DFT results

r²SCAN run on HfCuAl [Amm2] finished: E_f = -0.4 eV/atom
r²SCAN run on MnNi4 [Cmmm, No. 65] finished: mean specific surface energy of the Wulff polyhedron = 2.292 J/m^2, degree of flatness of the equilibrium particle shape = 1.01, equilibrium crystal shape (ECS) elongation = 1.01, equilibrium morphology sphericity = 0.93, nanoparticle formation energy (size 5 nm) = 0.043 eV/atom
r²SCAN run on Mg3PaN4 [P2/c, No. 13] finished: E_f = -1.1 eV/atom
r²SCAN run on Ag3In2 [P-3m1], (11-21) surface (remark: perhaps lowered by a distortion) finished: surface energy = 0.5 J/m^2
r²SCAN run on Pd3Au2Bi [P-3m1] finished: average volume per atom = 18 Å3/atom
HSE06 run on NdGa3(BO3)4 [R32] (remark: 4f levels left out) finished: calculated minimum direct band gap = 6.80 eV
r2SCAN+rVV10 run on KGe3As3 [Pnma, No. 62] finished: ΔE for the lowest-energy site swap of two unlike atoms = 0.30 eV
r²SCAN run on ThNi2Si2 [P4/nmm], (112) surface, no spin finished: work function = 3.8 eV
r²SCAN run on MnRu6Si5 [P-3m1, No. 164] finished: E_f = -0.6 eV/atom
r²SCAN run on InZr6N4 [Cmcm, No. 63], face: (1 3 0), rich: N finished: (130) surface energy γ for the lowest-energy termination at the nitrogen-rich limit = 1.45 J/m^2, work function of the energetically preferred (130) termination in the nitrogen-rich limit = 3.23 eV
optB86b-vdW run on ZrNF (zirconium nitride fluoride) [Pmmn, No. 59] finished: E_f = -2.6 eV/atom
r2SCAN+rVV10, against HSE06's band edges run on InAsS4 [I-4, No. 82], Cr atom occupying an As lattice site finished: donor ionization energy ΔED from the conduction band edge = 2.25 eV, acceptor ionization energy = 1.55 eV, min(ET − EV, EC − ET) for the deepest defect level = 1.39 eV
r2SCAN+rVV10 run on Tl2Ag2GeTe4 [Ibam], (110) surface finished: surface energy = 0.3 J/m^2
r²SCAN run on Ni3B [Pnma], interstitial Cu (remark: with one B atom pushed out of its site) finished: lattice volume expansion due to a single copper interstitial = 15.3 Å3
r²SCAN run on Tl3NbSe4 [I-43m, No. 217] finished: electron density-of-states effective mass = 5.44 m₀, hole DOS mass = 3.07 m₀, closest approach in energy of the next band to the lowest conduction band in the vicinity of the CBM = 0.09 eV, effective electron mass mn* in the direction of lowest mass = 1.75 m₀, effective electron mass mn* in the direction of largest mass = 1.75 m₀, energy separation between the CBM and the opposite-spin conduction band edge = 0.00 eV
r2SCAN+rVV10 run on (110) Ni2TaGa surface [Fm-3m, No. 225], no spin finished: surface energy = 2.4 J/m^2
r²SCAN run on Gd5Y3O12 [C2/c, No. 15] finished: density = 6.69 g/cm^3, decomposition energy ΔEd (compound minus competing phases) = 0 meV per atom, E_coh = 7.11 eV/atom
r²SCAN run on Co4MnS8 [C2/m], (42-3) surface finished: surface energy = 0.6 J/m^2
an optimally tuned hybrid (PBE-based) run on CdAlSbTe [R3m, No. 160] finished: tuned short-range Hartree–Fock exchange fraction = 29.0 %, position variance ⟨r²⟩ − ⟨r⟩² of the tuning Wannier function = 4.02 Å²
r²SCAN run on YHf44B90 [Cmmm, No. 65] finished: E_f = -1.1 eV/atom
r²SCAN run on MnZnBi [P21/m] finished: E_f = 0.0 eV/atom
r²SCAN run on (211) Heusler Co2NbGa surface finished: work function = 4.0 eV
r2SCANh run on La5AgS8 [I-4] finished: average volume per atom = 24 Å3/atom
vdW-DF3-opt2 run on SbTe [P-3m1] finished: E_f = -0.1 eV/atom
r2SCANh run on InGa31O48 [P1, No. 1] finished: magnetic moment per atom = 0.0 Bohr magnetons per atom
the study of adsorption in HSE06 (starting from r2SCAN's structures) run on Nb21S8 [I4/m], (110) surface finished: hybrid-DFT (HSE06) adsorption energy for *H = -1.38 eV
HSE06 run on La5Pt2O12 [C2/m, No. 12] finished: calculated minimum direct band gap = 0.64 eV
r²SCAN run on ThUC2 [R-3m, No. 166] finished: B0 = 144 GPa
r2SCAN+rVV10 run on Li6Ag2Sn [R-3m, No. 166] finished: E_f = -0.2 eV/atom
the study of a defect (r2SCAN, along one configuration coordinate) run on SiO2 (silica) [Ibam, No. 72], Al atom occupying a Si lattice site finished: FWHM of the defect emission band at 300 K = 0.87 eV, Huang–Rhys parameter S of the defect center = 15.4
r2SCAN+rVV10 run on Cd4SeS3 [Pmn21, No. 31] finished: G = 15 GPa, modulus of elasticity = 42 GPa
r2SCAN+U run on SrPbTi2O6 [Amm2, No. 38] finished: calculated band gap = 2.3 eV [expt.: Pb0.5Sr0.5TiO3 (alloy): optical gap = 3.55 eV (film)]